DFT results

Task: estimate the ωB97X-D3(BJ) result for the bimolecular gas-phase addition step HCl + MoOF4 → Mo(OH)ClF4.
Answer: reaction entropy at 298 K and 1 bar -128.4 J/(mol K) and zero-point contribution to the reaction enthalpy 11.9 kJ/mol

Task: estimate the ωB97X-D3(BJ) result for the gas-phase reaction Ru(C2H5)Cp(CO) + SiH(OSiH3)3 → RuH(Si(OSiH3)3)(C2H5)Cp(CO) (second reactant: a molecular model of a hydride; surface modeled: silica) (remark: the bond is only partly broken in the product).
Answer: reaction entropy at 298 K and 1 bar -196.8 J/(mol K) and zero-point contribution to the reaction enthalpy 9.3 kJ/mol

Q: What does ωB97X-D3(BJ) give for the insertion reaction Zn(CH3)2 + SiCl2 → Zn(SiCl2CH3)(CH3) in the gas phase?
A: The reaction entropy at 298 K and 1 bar is -149.4 J/(mol K) and the zero-point contribution to the reaction enthalpy is 9.1 kJ/mol.

Q: What does ωB97X-D3(BJ) give for the gas-phase reaction Si(CH3)3(N(CH3)2) + Si(NH2)4 → Si(CH3)3(NHSi(NH2)3) + HN(CH3)2 (second reactant: a molecular model of an amino group; surface modeled: silicon nitride)?
A: The reaction entropy at 298 K and 1 bar is 4.2 J/(mol K) and the zero-point contribution to the reaction enthalpy is 2.2 kJ/mol.

Q: What does ωB97X-D3(BJ) give for the gas-phase abstraction Ru(dmbd)(CO)3 + CH3 → Ru(CH3C(CH2)C(CH2)CH2)(CO)3 + CH4 (dmbd: 2,3-dimethylbutadiene)?
A: The reaction entropy at 298 K and 1 bar is -2.3 J/(mol K) and the zero-point contribution to the reaction enthalpy is 3.5 kJ/mol.

Task: estimate the ωB97X-D3(BJ) result for the gas-phase reaction Mo(cyclo[CH2CHCHCHCHCHCH])(CO)2 + C6H5OH → MoH(cyclo[CH2CHCHCHCHCHCH])(OC6H5)(CO)2 (second reactant: a molecular model of a phenolic hydroxyl; surface modeled: an oxidised carbon mask, or a resist) (remark: a species has a lower, rearranged form).
Answer: reaction entropy at 298 K and 1 bar -190.6 J/(mol K) and zero-point contribution to the reaction enthalpy -4.5 kJ/mol

Task: estimate the ωB97X-D3(BJ) result for the gas-phase oxidative addition Ru(dmbd)(CO)2 + HI → RuH(dmbd)I(CO)2 (dmbd: 2,3-dimethylbutadiene) (remark: a species has a lower, rearranged form; the path may end in a higher isomer of the product).
Answer: reaction entropy at 298 K and 1 bar -164.1 J/(mol K) and zero-point contribution to the reaction enthalpy 12.9 kJ/mol

Q: What does ωB97X-D3(BJ) give for the homogeneous gas reaction in which BBr3 and AlH(CH3)2 swap ligands to yield BHBr2 and Al(CH3)2Br?
A: The reaction entropy at 298 K and 1 bar is 9.5 J/(mol K) and the zero-point contribution to the reaction enthalpy is 7.9 kJ/mol.

Q: What does ωB97X-D3(BJ) give for the gas-phase oxidative addition IrCp + SiH2Cl2 → Ir(SiH2Cl)CpCl?
A: The reaction entropy at 298 K and 1 bar is -188.5 J/(mol K) and the zero-point contribution to the reaction enthalpy is 7.6 kJ/mol.

Task: estimate the ωB97X-D3(BJ) result for the gas-phase insertion Al(CH3)2Cl + SiH2 → Al(SiH2CH3)(CH3)Cl.
Answer: reaction entropy at 298 K and 1 bar -147.3 J/(mol K) and zero-point contribution to the reaction enthalpy 18.3 kJ/mol

Q: What does ωB97X-D3(BJ) give for the gas-phase silylation MoH2Cp2 + SiH4 → MoH2(SiH3)Cp + CpH?
A: The reaction entropy at 298 K and 1 bar is 72.4 J/(mol K) and the zero-point contribution to the reaction enthalpy is -5.0 kJ/mol.

Q: What does ωB97X-D3(BJ) give for the gas-phase protolysis CuCl + CH3CH(CH3)OH → Cu(CH3CH(CH3)O) + HCl?
A: The reaction entropy at 298 K and 1 bar is -15.0 J/(mol K) and the zero-point contribution to the reaction enthalpy is -13.5 kJ/mol.

Task: estimate the ωB97X-D3(BJ) result for the gas-phase reaction Ru(chd)(CO)2 + SiF(OH)(OSiH3)2 → RuH(OSiF(OSiH3)2)(chd)(CO)2 (second reactant: a molecular model of a silanol beside a fluoride; surface modeled: silica; chd: 1,3-cyclohexadiene) (remark: the path may end in a higher isomer of the product).
Answer: reaction entropy at 298 K and 1 bar -222.6 J/(mol K) and zero-point contribution to the reaction enthalpy 1.8 kJ/mol

Task: estimate the ωB97X-D3(BJ) result for the insertion reaction TiF4 + SiCl2 → Ti(SiCl2F)F3 in the gas phase.
Answer: reaction entropy at 298 K and 1 bar -143.5 J/(mol K) and zero-point contribution to the reaction enthalpy 5.6 kJ/mol

Q: What does ωB97X-D3(BJ) give for the gas-phase reaction Hf(CH3)2Cp2 + cyclo[OSiH2OSiH2OSiH2] → Hf(OSiH2OSiH2OSiH2(cyclo[CHCHCHCHCH]))(CH3)2Cp (second reactant: a molecular model of a siloxane ring of three Si; surface modeled: silica)?
A: The reaction entropy at 298 K and 1 bar is -125.8 J/(mol K) and the zero-point contribution to the reaction enthalpy is -6.9 kJ/mol.

Task: estimate the ωB97X-D3(BJ) result for the gas-phase ligand exchange PtF6 + AlH(CH3)2 → PtHF5 + Al(CH3)2F (remark: a species has a lower, rearranged form).
Answer: reaction entropy at 298 K and 1 bar 43.7 J/(mol K) and zero-point contribution to the reaction enthalpy 2.5 kJ/mol

Task: estimate the ωB97X-D3(BJ) result for the gas-phase silylation NbF5 + Si2Cl6 → Nb(SiCl3)F4 + SiCl3F.
Answer: reaction entropy at 298 K and 1 bar 16.0 J/(mol K) and zero-point contribution to the reaction enthalpy 0.9 kJ/mol

Task: estimate the ωB97X-D3(BJ) result for the gas-phase reaction MoO2Br2 + Si(OCH3)(OSiH3)3 → MoO2(CH3O)Br + SiBr(OSiH3)3 (second reactant: a molecular model of a methoxy group; surface modeled: silica).
Answer: reaction entropy at 298 K and 1 bar 9.5 J/(mol K) and zero-point contribution to the reaction enthalpy -1.6 kJ/mol

Q: What does ωB97X-D3(BJ) give for the homogeneous gas reaction in which AlH(CH3)2 and BH3 swap ligands to yield AlH2(CH3) and BH2CH3?
A: The reaction entropy at 298 K and 1 bar is 12.2 J/(mol K) and the zero-point contribution to the reaction enthalpy is 1.4 kJ/mol.

Task: estimate the ωB97X-D3(BJ) result for the homogeneous gas reaction in which WOF4 and SiH2Cl2 swap ligands to yield WOClF3 and SiH2ClF.
Answer: reaction entropy at 298 K and 1 bar 16.2 J/(mol K) and zero-point contribution to the reaction enthalpy 0.5 kJ/mol

Q: What does ωB97X-D3(BJ) give for the homogeneous gas reaction in which AlF3 and Al(CH3)3 swap ligands to yield Al(CH3)F2 and Al(CH3)2F?
A: The reaction entropy at 298 K and 1 bar is 19.6 J/(mol K) and the zero-point contribution to the reaction enthalpy is 1.5 kJ/mol.

Task: estimate the ωB97X-D3(BJ) result for the insertion reaction WOCl4 + SiH2 → WO(SiH2Cl)Cl3 in the gas phase.
Answer: reaction entropy at 298 K and 1 bar -149.3 J/(mol K) and zero-point contribution to the reaction enthalpy 17.6 kJ/mol

Q: What does ωB97X-D3(BJ) give for the homogeneous gas reaction in which MoO2Cl2 and AlI3 swap ligands to yield MoO2ClI and AlClI2?
A: The reaction entropy at 298 K and 1 bar is 17.3 J/(mol K) and the zero-point contribution to the reaction enthalpy is -0.1 kJ/mol.

Q: What does ωB97X-D3(BJ) give for the protonolysis reaction TiCl4(g) + N2H4(g) → Ti(NH2NH)Cl3(g) + HCl(g)?
A: The reaction entropy at 298 K and 1 bar is -3.9 J/(mol K) and the zero-point contribution to the reaction enthalpy is -12.3 kJ/mol.

Task: estimate the ωB97X-D3(BJ) result for the gas-phase reaction Si(CH3)3(N(CH3)2) + Si(NH2)(OSiH3)3 → Si(CH3)3(NHSi(OSiH3)3) + HN(CH3)2 (second reactant: a molecular model of an amino group on oxide; surface modeled: silicon oxynitride).
Answer: reaction entropy at 298 K and 1 bar -27.2 J/(mol K) and zero-point contribution to the reaction enthalpy 3.3 kJ/mol